crystal, system, method, remark, isotropic ²⁹Si hyperfine coupling a [MHz], axial ²⁹Si hyperfine coupling b (A∥ = a + 2b) [MHz]
Si, "interstitial Zr (Zr_i), charge +2, spin 1, about C3v symmetry, nucleus: Si with 4 Si at 2.35 to 2.53 Å and 1 Zr at 2.79 Å, 2.79 Å from the atom with the most spin, mean of 3 alike", r²SCAN on HSE06 geometries, the isotropic part lacks core polarization, 1.36, -2.46
3C-SiC, "vacancy-vacancy pair (Vac_C–Vac_Si), 3C polytype, charge 0, spin 1, about C3v symmetry, nucleus: Si with 4 C at 1.88 to 1.89 Å, 4.65 Å from the atom with the most spin, mean of 3 alike", DD-PBE0 on HSE06 geometries, the isotropic part lacks core polarization, -1.62, -0.33